First-principles data

formula; case; functional; remark; result
single Ga-for-Mo substitution 2.4 Å under the terminating Si plane of Mo3Si(110); -; r²SCAN+rVV10 on rescaled rev-vdW-DF2 geometries; the same calculation in rev-vdW-DF2 missed its lab check on pure metals; "energy change on replacing one molybdenum atom with gallium drawn from gaseous GaH3 less 3/2 H2, the removed atom going to solid molybdenum -0.15 eV; segregation energy E_seg with respect to the same type of site at a depth of 4.1 Å (negative if this site is favoured) -0.12 eV"
V substituting for Ta in amorphous Ta36Si14N50; average over sites; PBEsol on r²SCAN geometries; "not checked against measurements; a learned potential made the glass; only 1 site gave a value"; E_f of the substitutional defect relative to bulk V and bulk Ta -0.15 eV
Ta_Si in NbSi2(10-12) (Si termination, depth 0.4 Å); -; r²SCAN+rVV10 on rescaled rev-vdW-DF2 geometries; the same calculation in rev-vdW-DF2 missed its lab check on pure metals; "substitution energy of Ta for Si relative to bulk Ta and bulk Si 2.02 eV; segregation energy E_seg with respect to the same type of site at a depth of 4.1 Å (negative if this site is favoured) 0.19 eV"
In substituting for one Si atom at a depth of 2.5 Å in Ni/Si-terminated NiSi(111); b < a < c setting; BEEF-vdW on rescaled rev-vdW-DF2 geometries; the same calculation in rev-vdW-DF2 missed its lab check on pure metals; "energy change on replacing one silicon atom with indium drawn from gaseous InH3 less 3/2 H2, the removed atom going to solid silicon -0.71 eV; segregation energy E_seg with respect to the same type of site at a depth of 4.9 Å (negative if this site is favoured) -0.01 eV"
F in place of one Ta atom 1.2 Å below the Si-terminated TaSi2(10-12) surface; F relaxes off the site; rev-vdW-DF2; "this method missed its lab check on pure metals; metastable, as the impurity lies over 1 eV lower away from the site"; "substitution energy of F for Ta (F referenced to gas-phase HF minus ½ H2, Ta to solid Ta) 1.97 eV; segregation energy E_seg with respect to the same type of site at a depth of 4.2 Å (negative if this site is favoured) -2.23 eV"
one Zn-for-Si substitution 2.5 Å deep in tetragonal MoSi2(112) with Si termination; -; RPBE on rescaled rev-vdW-DF2 geometries; the same calculation in rev-vdW-DF2 missed its lab check on pure metals; "substitution energy of Zn for Si relative to bulk Zn and bulk Si 1.16 eV; segregation energy E_seg with respect to the same type of site at a depth of 4.4 Å (negative if this site is favoured) -0.08 eV"
substitutional Ga impurity at a lattice site 2.3 Å beneath the (111) surface of Pd; -; r²SCAN+rVV10 on rescaled rev-vdW-DF2 geometries; the same calculation in rev-vdW-DF2 missed its lab check on pure metals; "energy change on replacing one palladium atom with gallium drawn from gaseous GaH3 less 3/2 H2, the removed atom going to solid palladium -3.86 eV; segregation energy E_seg with respect to the same type of site at a depth of 4.5 Å (negative if this site is favoured) -0.10 eV"
N in place of one Mo atom 0.7 Å below the Mo(111) surface; N relaxes off the site; BEEF-vdW on rescaled rev-vdW-DF2 geometries; the same calculation in rev-vdW-DF2 missed its lab check on pure metals; "energy change on replacing one molybdenum atom with nitrogen drawn from gaseous NH3 less 3/2 H2, the removed atom going to solid molybdenum 0.89 eV; segregation energy E_seg with respect to the same type of site at a depth of 5.2 Å (negative if this site is favoured) -1.82 eV"
single P-for-Ni substitution 4.3 Å under the terminating Al plane of NiAl(100); -; rev-vdW-DF2; "this method missed its lab check on pure metals; the clean slab may be magnetic"; E_sub (P from PH3(g) − 3/2 H2(g), Ni to FM bulk Ni) 1.95 eV
W in place of one Rh atom 4.3 Å below the Rh(111) surface; -; RPBE on rescaled rev-vdW-DF2 geometries; the same calculation in rev-vdW-DF2 missed its lab check on pure metals; substitution energy of W for Rh relative to bulk W and bulk Rh -1.07 eV
one boron atom incorporated in delta-phase Ni2Si at the nickel lattice site 3.8 Å below the (100) surface terminated by nickel; c > a > b cell setting, B does not stay on the site when relaxed; RPBE on rescaled rev-vdW-DF2 geometries; "the same calculation in rev-vdW-DF2 missed its lab check on pure metals; the clean slab may be magnetic"; E_sub (B from BH3(g) − 3/2 H2(g), Ni to FM bulk Ni) 0.53 eV
As in place of one Ru atom 2.2 Å below the Ru/Si-terminated CsCl-type RuSi(110) surface; -; rev-vdW-DF2; "this method missed its lab check on pure metals; metastable, as a structure with a displaced host atom lies lower"; "energy change on replacing one ruthenium atom with arsenic drawn from gaseous AsH3 less 3/2 H2, the removed atom going to solid ruthenium 2.69 eV; segregation energy E_seg with respect to the same type of site at a depth of 4.2 Å (negative if this site is favoured) -0.76 eV"
Ge in place of one Si atom 4.5 Å below the Si-terminated CoSi2(111) surface; -; rev-vdW-DF2; "this method missed its lab check on pure metals; the thin clean slab is slightly more stable with its upper planes slid"; "substitution energy of Ge for Si relative to bulk Ge and bulk Si 0.70 eV; segregation energy E_seg with respect to the same type of site at a depth of 6.1 Å (negative if this site is favoured) 0.00 eV"
substitutional N at a lattice site 2.2 Å below the stepped Ir(211) surface; N moves off-site on relaxation; BEEF-vdW on rescaled rev-vdW-DF2 geometries; "the same calculation in rev-vdW-DF2 missed its lab check on pure metals; metastable, as the impurity lies over 1 eV lower away from the site"; "energy change on replacing one iridium atom with nitrogen drawn from gaseous NH3 less 3/2 H2, the removed atom going to solid iridium 3.89 eV; segregation energy E_seg with respect to the same type of site at a depth of 4.6 Å (negative if this site is favoured) -0.65 eV"
B substituting for one Al atom at a depth of 2.2 Å in Al/Rh-terminated RhAl(110); -; rev-vdW-DF2; this method missed its lab check on pure metals; "energy change on replacing one aluminum atom with boron drawn from gaseous BH3 less 3/2 H2, the removed atom going to solid aluminum 1.44 eV; segregation energy E_seg with respect to the same type of site at a depth of 4.3 Å (negative if this site is favoured) -0.29 eV"
Si-terminated C54-TiSi2(111) surface with one Si atom at 0.6 Å depth replaced by In; shortest axis a, longest axis c; RPBE on rescaled rev-vdW-DF2 geometries; "the same calculation in rev-vdW-DF2 missed its lab check on pure metals; the clean surface is partly reconstructed"; "energy change on replacing one silicon atom with indium drawn from gaseous InH3 less 3/2 H2, the removed atom going to solid silicon -1.22 eV; segregation energy E_seg with respect to the same type of site at a depth of 4.4 Å (negative if this site is favoured) -1.27 eV"